Computed values

α-cristobalite SiO2(101) with 4.9 OCH3 per nm², etch step (*O)3Si(OCH3) + HF(g) → (*O)2SiF(OCH3) + *OH (HF breaking the Si-O back bond), 1.63 nm² cell
functional: transition-state theory on HSE06-D3(BJ)//r2SCAN+rVV10 with a CCSD(T) cluster correction
remark: r2SCAN+rVV10 missed its lab check on barriers
log10 reaction rate (s⁻¹ per free site, from gas, 1 Torr, 25 °C): -16.7
log10 reaction rate (s⁻¹ per free site, from gas, 1 Torr, 250 °C): -8.6
log10 reaction rate (s⁻¹ per free site, from gas, 1 Torr, 600 °C): -4.2
base-10 logarithm of the first-order rate constant in s⁻¹ for reaction of the adsorbed reactant at 25 °C: -13.0
base-10 logarithm of the first-order rate constant in s⁻¹ for reaction of the adsorbed reactant at 250 °C: -2.3
base-10 logarithm of the first-order rate constant in s⁻¹ for reaction of the adsorbed reactant at 600 °C: 3.3

clean InAs (110), reaction H2Se(g) → SeH* + H* (dissociative adsorption; SeH goes to the In atom and H to the As atom) at two bonded surface atoms (bare In and bare As), 1.57 nm² slab cell
functional: transition-state theory on ωB97M-V//r2SCAN+rVV10
remark: r2SCAN+rVV10 missed its lab check on barriers
base-10 logarithm of the per-site rate (s⁻¹, per free site) of barrier crossing from the gas at 1 Torr and 400 °C: 0.4
base-10 logarithm of the per-site rate (s⁻¹, per free site) of barrier crossing from the gas at 1 Torr and 550 °C: 0.8
base-10 logarithm of the per-site rate (s⁻¹, per free site) of barrier crossing from the gas at 1 Torr and 700 °C: 1.1
log₁₀ of the first-order rate constant for reaction from the adsorbed state, in s⁻¹, at 400 °C: 6.1
log₁₀ of the first-order rate constant for reaction from the adsorbed state, in s⁻¹, at 550 °C: 7.3
log₁₀ of the first-order rate constant for reaction from the adsorbed state, in s⁻¹, at 700 °C: 8.2